{"formula": "bare a-InGaZnO4", "case": "surface Ga atom (bonded to 4 O, and to O of the adsorbate; 1.9 Å below the adsorbate-free surface's top heavy atom) beside intact adsorbed Si(OEt)4, 0.86 nm⁻² coverage", "xc": "r2SCAN+rVV10", "remark": "one small patch, and a learned potential made the glass; at best metastable, as a reacted form is lower", "shortest Ga–O bond length [Å]": 1.85, "largest bonded Ga–O distance [Å]": 2.17, "Ga–O bond length to the adsorbate [Å]": 1.90}